First-principles data

Formula & Space group & System & Method & Remark & Result & measured \\
\hline
gas-phase dissociation Si(allyl)Cl3⁻ → SiCl3⁻ + allyl & - & - & ωB97M-V//ωB97X-D3(BJ) & not checked against measurements & D(0 K) 0.69 eV & - \\
uncovered (0001) face of ruthenium & - & Ru atom (bonded to 8 C, and to 3 Ru of the surface) of intact adsorbed RuCp2, coverage 0.99 per nm² & r2SCAN ΔSCF on r2SCAN+rVV10 geometries & its lab check passed, but had no case like this; partly dissociated, with a bond stretched by over 18%; at best metastable, as a reacted form is lower; less sure for a transition metal in a compound & E$_B$(Ru 3d5/2) (E$_F$ = 0, calibrated to one experimental line) 279.95 eV; ΔBE(Ru 3d5/2) vs. the substrate peak -0.04 eV; Ru 3d5/2 core-level shift excluding final-state screening, relative to the same line of the substrate -0.28 eV; ΔBE_final(Ru 3d5/2) vs. substrate peak 0.24 eV & - \\
gas-phase ion-pair formation e⁻ + PH(iPr) → PH⁻ + iPr⁺ + e⁻ & - & - & r2SCAN-D4//ωB97X-D3(BJ) & not checked against measurements & E$_{th}$ (thermochemical, 0 K) 8.89 eV & - \\
TiN(111) with a complete O monolayer at the would-be N positions and 1/3 ML of H bound to O & - & surface Ti atom (bonded to 3 O, and to F of the adsorbate; 0.6 Å above the adsorbate-free surface's top heavy atom) beside adsorbed atomic F, coverage 1.08 per nm² & r2SCAN ΔSCF on r2SCAN+rVV10 geometries & its lab check passed, but had no case like this; an idealized termination; its calibration, in a metal, may not carry over; a bond of the surface opens & E$_B$(Ti 2p3/2) (E$_F$ = 0, calibrated to one experimental line) 455.99 eV & - \\
surface reaction CoCl$_2$(ads) + SiH$_3$(ads) → CoCl(ads) + SiH$_3$Cl(ads) on Co(0001) & - & - & rev-vdW-DF2 & this method missed its lab check; no saddle was found on the path; a reactant or product has no intact minimum & activation energy along the proposed path, from separately adsorbed reactants 2.44 eV & - \\
a-HfO$_2$ functionalized with OH at 6.7 groups/nm² & - & surface Hf atom (bonded to 6 O, and to O of the adsorbate; 2.3 Å below the adsorbate-free surface's top heavy atom; one of 2 alike) beside intact adsorbed MeCHO, coverage 0.84 per nm² & PBEsol ΔSCF on r2SCAN+rVV10 geometries & its lab check passed, but had no case like this; one small patch, and a learned potential made the glass; a bond of the surface opens; less sure for a transition metal in a compound & ΔBE(Hf 4f7/2) vs. the substrate peak 0.38 eV & - \\
gaseous GaF3⁻ & - & doublet, anion of: gallium trifluoride & ωB97X-D3(BJ) & - & q$_{Hirshfeld}$(Ga) 0.24 e; net charge on each F atom from Hirshfeld population analysis -0.41 e; Hirshfeld spin population ρ$_{spin}$(Ga) 0.79; Hirshfeld spin population on each F atom 0.07 & - \\
amorphous InGaZnO4 of low density (5.53 g/cm³) & - & O atom (bonded to 2 Ga and 1 Zn; 3.66 Å from the defect) at interstitial H (charge +1; as a hydroxyl; nearest metals Zn at 2.5 Å, In at 2.6 Å, In at 2.6 Å, In at 2.7 Å and Ga at 2.9 Å) & HSE06 on r2SCAN geometries & such values missed their lab check; a learned potential made the glass & ¹⁷O quadrupolar coupling constant C_Q 5.81 MHz & - \\
Si & - & substitutional zinc neighboring oxygen at an interstitial site (Zn$_\text{Si}$–O$_\text{i}$), charge 0 & DFT-r2SCAN & such values missed their lab check; one k-point can split like atoms by about 0.3 eV; the frozen core may make Si's shifts 10 to 20% too large & initial-state Si 2p BE shift vs. the perfect crystal (avg. of 2 atoms, 6.2 Å from defect center) -0.13 eV & - \\
(101) surface of α-cristobalite SiO$_2$ with 4.9 Q³ silanols/nm² & - & band of the O-H stretch of OH bonded to Hf and Si (one mode per cell) at the reacting site after the step O-H* + Hf(OMe)4 → O-Hf(OMe)3* + MeOH, 1.6 nm² cell & DFT-PBEsol & the product may have lower forms & mean bond length ⟨r⟩ of the stretching bonds 0.986 Å & - \\
4H-SiC & P6$_3$mc & titanium at the silicon position (Ti$_\text{Si}$), in its lowest form at each charge & DD-r2SCAN & not checked against measurements & acceptor level (-/0) above E$_v$ 3.17 eV; pressure coefficient of the (0/-1) charge transition level with respect to the valence band edge 15 meV/GPa; shift per unit pressure of the (0/-1) trap depth measured from the conduction band edge, E$_C$ − E$_T$ -12 meV/GPa & SiC (4H, P63mc): defect level below the conduction band 0.17 eV (for Ti, acceptor, deeper of two Ti levels) \\
AlH(a) → Al(a) + H(a) dissociation step on the W(110) facet & - & - & harmonic transition-state theory on r2SCAN+rVV10//rev-vdW-DF2 & the same calculation in rev-vdW-DF2 missed its lab check on barriers & log10 of the rate constant of the forward reaction in s⁻¹ at 200 °C 12.8; log10 of the rate constant of the forward reaction in s⁻¹ at 300 °C 12.8; log10 of the rate constant of the forward reaction in s⁻¹ at 400 °C 12.8; log10 of the reverse rate coefficient in s⁻¹ per surface site at 300 °C, for unit coverages of the reacting species 9.5 & - \\
gas-phase dissociative ionization e⁻ + Mo(NtBu)2Br2 → Mo(NtBu)2Br⁺ + Br + 2 e⁻ & - & - & r2SCAN-D4//ωB97X-D3(BJ) & not checked against measurements & E$_{th}$ (thermochemical, 0 K) 10.85 eV & - \\
ZnO & - & nitrogen at an interstitial site (N$_\text{i}$), charge +1, Cs symmetry, local vibrational mode: the highest of 2, mainly a stretch of O-N & PBEsol at r2SCAN's lattice & its lab check passed, but had no case like this & harmonic frequency 1391 cm⁻¹ & - \\
uncovered (111) face of aluminum & - & surface Al atom (bonded to 9 Al, and to Cl of the adsorbate; 0.1 Å above the adsorbate-free surface's top heavy atom; one of 2 alike) beside intact adsorbed BCl3, coverage 0.91 per nm² & PBEsol ΔSCF on r2SCAN+rVV10 geometries & its lab check passed, but had no case like this & E$_B$(Al 2p3/2) (E$_F$ = 0, calibrated to one experimental line) 73.03 eV; ΔBE(Al 2p3/2) vs. the substrate peak 0.39 eV & - \\
reaction Cu(cod)* → Cu* + cod* on Al-terminated θ-CuAl2(001) & - & cod: 1,5-cyclooctadiene & rev-vdW-DF2 & the saddle has no imaginary mode on a rigid slab; the surface itself rearranges & length of the breaking Cu-C bond in the transition state 2.88 Å; net adsorbate charge at the transition state from Bader analysis -2.36 e; E$_{ZPE}$(TS) − E$_{ZPE}$(IS) -0.01 eV & - \\